Calculated properties

| compound | space group | system | functional | remark | result |
|---|---|---|---|---|---|
| rutile GeO<sub>2</sub> | P4<sub>2</sub>/mnm, tetragonal | missing oxygen atom neighboring a missing oxygen atom (v<sub>O</sub>–v<sub>O</sub>), charge +1, spin 1/2, about C2h symmetry, nucleus: O with 3 Ge at 1.85 to 1.95 Å, 3.14 Å from the atom with the most spin, mean of 4 alike | HSE06 | - | a<sub>iso</sub>(¹⁷O) -10.5 MHz; ¹⁷O dipolar hyperfine coupling T (A∥ = a<sub>iso</sub> + 2T) -1.91 MHz; ¹⁷O C<sub>Q</sub> 7.34 MHz; quadrupolar asymmetry parameter η<sub>Q</sub> 0.24; site spin magnetisation (Voronoi-cell integration) 0.016 electrons; PAW-sphere s spin population of the atom 0.001 electrons |
| rutile O<sub>2</sub>Ti | - | ruthenium dopant on a titanium site (Ru<sub>Ti</sub>), net magnetization 2 μB (q = +2), 3 μB (q = +1) | r2SCAN | depends on the cell's size; such energies were too low in their lab check | vertical luminescence energy for conduction-band electron capture, initial defect charge +2 1.46 eV |
| amorphous Ga-Zn oxide (Ga:Zn = 1:5) | - | O atom (bonded to 4 Zn; 3.53 Å from the defect) at an O vacancy holding two H (charge +2; as one H on metal and a hydroxyl; the missing O was bonded to 1 Ga and 3 Zn; nearest metals Ga at 1.8 Å, Zn at 1.9 Å, Zn at 2.5 Å, Ga at 3.2 Å and Zn at 3.2 Å) | r2SCAN | such values missed their lab check; a learned potential made the glass | oxygen-17 quadrupolar coupling C_Q 2.22 MHz; η<sub>Q</sub> 0.28 |
| substrate-free ZrO<sub>2</sub> film with a thickness of 6 cation layers, cut parallel to the (001) plane of the polar Pca21 crystal | - | 1 Ce_Zr per 1×2 surface cell (53 Å²) in cation layer 1 from the P− surface, 2 × (OH⁻ on P+, H⁺ on P−) adsorbed per cell, polar axis ∥ [001] | one-shot HSE06 on r2SCAN+rVV10 orbitals and geometries | not checked against measurements; sensitive to the arrangement of H; the k-mesh can miss a band edge | surface ionization energy at the positive end of the polarization 7.43 eV; ionisation energy I of the surface with negative bound charge 7.08 eV; electron affinity (positive polarization face) 2.77 eV; P− surface electron affinity 2.43 eV; calculated band gap (counting any surface states) 4.66 eV |
| pristine (110) surface of rutile SnO<sub>2</sub> | - | ordered monolayer of the sulfonic acid C4H10O3S (R-SO3H → RSO3* + H*, R = butyl, H* on a surface anion), molecular coverage 4.66 nm⁻², 2 per periodic cell | BEEF-vdW on rev-vdW-DF2 geometries | this kind of calculation missed its lab check; sensitive to the slab's thickness; such changes were mostly too negative; not every molecule is bonded to the surface | work function change upon coating (vacuum level shift, no band bending) -0.54 eV |
| amorphous Ga2O3 | - | Ga atom (bonded to 4 O at 1.79 to 1.91 Å), defect-free, quenched sample 6 | LAK on r2SCAN geometries | such values missed their lab check; a learned potential made the glass; the sign means little, as η is near 1 | gallium-71 quadrupolar coupling C_Q -19.8 MHz |
| a free-standing (10-10) film of 8 cation layers cut from hexagonal (P-3m1) La2O3 | - | indexed on a 3.9 × 3.9 × 6.1 Å cell, bare | r2SCAN+rVV10 | not checked against measurements | ⟨d<sub>M</sub>–O⟩ for μ_2-O at the higher-E<sub>vac</sub> surface 2.22 Å; mean Bader charge on O atoms coordinated to 2 cations on the higher-vacuum-level face -1.35 e; ⟨d<sub>M</sub>–O⟩ for μ_4-O at the higher-E<sub>vac</sub> surface 2.47 Å; mean Bader charge on O atoms coordinated to 4 cations on the higher-vacuum-level face -1.39 e |
| alpha-Al2O3 | R-3c | Ge on Al's site next to Zr on Al's site, charge -1, spin 1/2, about C3 symmetry, nucleus: Al with 6 O at 1.79 to 1.99 Å, 2.99 Å from the atom with the most spin, mean of 3 alike | HSE06 | - | ²⁷Al C<sub>Q</sub> -4.63 MHz; quadrupolar asymmetry parameter η<sub>Q</sub> 0.82; site spin magnetisation (Voronoi-cell integration) 0.001 electrons |
| CCCCC adsorbed on Al/Cu-terminated η2-CuAl (001) (b < c < a axis convention) | - | - | RPBE//rev-vdW-DF2 | the same calculation in rev-vdW-DF2 missed its lab check | formation energy w.r.t. CH<sub>4</sub>(g) + H<sub>2</sub>(g) 10.55 eV |
| GaN | - | interstitial tantalum (Ta<sub>i</sub>), +3 charge state, excluding phonon scattering by free carriers, isotropic average | r2SCAN + T-matrix and Boltzmann transport | this method missed its lab check on dopants that give free carriers; the defect's scattering is probably a little low; rough, as it's largely extrapolated to long waves | k<sub>L</sub> (300 K, defect conc. 1e21 cm⁻³) 13.2 W m⁻¹ K⁻¹ |
| homogeneous gas reaction Ga(CH<sub>3</sub>)<sub>3</sub> + GeH<sub>2</sub> → Ga(GeH<sub>2</sub>CH<sub>3</sub>)(CH<sub>3</sub>)<sub>2</sub> (bond insertion) | - | - | CCSD(T)//ωB97X-D3(BJ) | - | molar reaction enthalpy Δ<sub>r</sub>H at T = 298 K -190.1 kJ mol⁻¹ |
| gas-phase dissociative ionization e⁻ + Co(CO)2(NO)(SMe2) → Co(CO)2(SMe2) + NO⁺ + 2 e⁻ | - | - | PBE0-D3(BJ)//ωB97X-D3(BJ) | not checked against measurements | minimum energy thermochemically required for the reaction at 0 K 11.45 eV |
| reaction Si2H6* → SiH3SiH2* + H* on Si-terminated IrSi(011) (axes b < a < c) precovered with 2.5 CH2CHCH2 per nm² | - | slab area 1.57 × 10⁻¹⁴ cm² per cell | rev-vdW-DF2 | the saddle has no imaginary mode on a rigid slab; the saddle is mainly another motion than the bond's breaking | TS Si···H distance (bond cleavage) 1.57 Å; net Bader charge of the adsorbate at the transition state 0.02 e; ZPE(TS) − ZPE(reactant state) -0.03 eV |
| reactant complex (RC) for the abstraction RhCl(CO)<sub>2</sub>(g) + GeH<sub>3</sub>(g) → Rh(CO)<sub>2</sub>(g) + GeH<sub>3</sub>Cl(g) | - | S = 1/2 | PW6B95-D3(BJ)//ωB97X-D3(BJ) | not checked against measurements | enthalpy relative to the separated reactants at 298 K -146.4 kJ mol⁻¹ |
| uncovered, distorted (100) face of TaN in its cubic phase | - | intact adsorbed ZrCp(NMe2)3, surface coverage 0.65 nm⁻² | r2SCAN on r2SCAN+rVV10 geometries | the thin slab distorts; the surface is metastable, as it has a lower form | work function of the adsorbate-covered surface 2.56 eV |
| zirconium interstitial in amorphous Ru<sub>80</sub>P<sub>20</sub> | - | starting positions at the largest voids, after relaxation, mean over sites | r2SCAN | a learned potential made the glass | Bader charge of Zr at the saddle point of the lowest-barrier hop 1.62 e; volume enclosed by the zero-flux surfaces around Zr at the lowest-barrier hop's saddle point 12.5 Å³; μ(Zr) at the saddle point, lowest-barrier hop 0 μB; distance from Zr to its nearest atom at the easiest hop's saddle 2.52 Å |
| amorphous 2:1:1 indium-gallium-zinc oxide | - | In atom (bonded to 6 O; 3.47 Å from the defect) at an O vacancy holding two H (charge 0; as two H on metals; the missing O was bonded to 1 In, 2 Ga and 1 Zn; nearest metals Ga at 1.7 Å, Zn at 1.8 Å, In at 2.2 Å, Ga at 3.1 Å and In at 3.7 Å) | r2SCAN | not checked against measurements; a learned potential made the glass; with the core hole its sign may differ | initial-state chemical shift of the In 1s binding energy from its mean in the defect-free film -0.24 eV; In 1s binding energy shift in the initial-state approximation, relative to the same atom without the defect -0.41 eV |
| C | Fd-3m, cubic | substitutional beryllium impurity neighboring a substitutional arsenic impurity (Be<sub>C</sub>–As<sub>C</sub>), most stable geometry for each charge state | DD-r2SCAN | - | Ω<sub>rel</sub> for q = +1 with E<sub>F</sub> at the valence-band maximum 10.8 Å³; ΔV<sub>rel</sub> (q = +1, E<sub>F</sub> = E<sub>C</sub>) 11.7 Å³; formation energy shift per percent of tensile biaxial (001) strain, q = +1, at E<sub>F</sub> = E<sub>V</sub> -567 meV/%; lowest slope of formation energy vs. tensile strain among defect orientations, uniaxial stress along [110], charge +1, Fermi level at the valence band maximum -412 meV/%; maximum strain derivative of the defect formation energy over orientations, uniaxial tension along [110], charge state +1, Fermi level at the VBM -149 meV/% |
| Ge(111) with a monolayer of H (one on each outermost Ge atom) | - | etch step (*Ge)GeF3 + HF(g) + H2O(g) → *GeH + GeF4(g) + H2O(g) (HF breaking the last Ge-Ge back bond, with H2O as the proton's relay; once the site has reacted with 2 HF), simulation box with 1.25 nm² in-plane area | HSE06-D3(BJ)//r2SCAN+rVV10 with a ωB97M-V cluster correction | r2SCAN+rVV10 missed its lab check on barriers; a barrierless path may exist; a lower path may exist; may include the relief of strain in an etched pit; other bonds change too | activation energy of the reverse reaction starting from the adsorbed products 1.07 eV |
| reaction Rh(C2H4)2(acac)(g) + 47/6 O3(g) → Rh(s) + 9 CO2(g) + 15/2 H2O(g) | - | acac: acetylacetonate | ωB97M-V with measured sublimation enthalpies | this method missed its lab check | ΔH<sub>rxn</sub>(298 K) -66.80 eV |
| first intermediate in the aqueous cleavage of the Si-H bond of SiH3-H by OH⁻ with N(CH3)4⁺ | - | 3 further explicit waters, etchant at 1 mol/L, its parts already together, associative path; at this point: adduct | ωB97M-V/SMD//B3LYP-D4 | - | Wiberg bond order between the central Si and the leaving H 0.90; IAO atomic charge at the Si centre 0.66 e; charge of the departing H atom in the intrinsic atomic orbital basis -0.21 e; WBI of the newly formed Si–O bond 0.34 |
| adlayer of NiCp on Ni/Si-terminated NiSi(010) (axes b < a < c) | - | slab area 1.73 × 10⁻¹⁴ cm² per cell | optB88-vdW//rev-vdW-DF2 | not checked against measurements; a forced packing, past saturation | average formation energy per adsorbate at a coverage of 4.6 nm⁻², relative to bulk Ni and gas-phase CH<sub>4</sub> and H<sub>2</sub> 5.26 eV; average formation energy per adsorbate at a coverage of 5.2 nm⁻², relative to bulk Ni and gas-phase CH<sub>4</sub> and H<sub>2</sub> 5.71 eV |
| ordered Hf<sub>0.5</sub>Zr<sub>0.5</sub>O<sub>2</sub> | Pc, monoclinic | tungsten dopant on a hafnium site neighboring a gallium dopant on a hafnium site (W<sub>Hf</sub>–Ga<sub>Hf</sub>), polar orthorhombic phase, Hf and Zr in alternate (001) planes, charge -1, spin 1, about C1 symmetry, nucleus: O with 1 W at 2.05 Å, 1 Hf at 2.11 Å and 1 Zr at 2.15 Å, 2.05 Å from the atom with the most spin | r2SCAN on HSE06 geometries | - | ¹⁷O C<sub>Q</sub> 2.52 MHz; site spin magnetisation (Voronoi-cell integration) 0.079 electrons |
| Ru(0001), with a full layer of H in fcc hollows | - | C atom (in a molecule with no bond to the surface; bonded to H, O and 2 C) of intact adsorbed AlMe2(OiPr), coverage 0.99 per nm² | r2SCAN ΔSCF on r2SCAN+rVV10 geometries | its lab check passed, but had no case like this; at best metastable, as a reacted form is lower | C 1s core-level binding energy relative to E<sub>F</sub> (calibrated against one experimental peak) 285.26 eV |